PBE gives an atomically thin sheet of Bi₂SnTe₄ an EA of 4.4 eV. LDA gives an atomically thin sheet of Ga₅InTe₆ an EA of 3.6 eV. PBEsol gives an atomically thin sheet of ordered In₀.₅Ga₀.₅Se (+4.8% biaxial strain in its plane) an EA of 5.0 eV. rVV10 predicts that an atomically thin sheet of GaIn₅Se₆ (+4.8% biaxial strain in its plane) has an EA of 5.2 eV.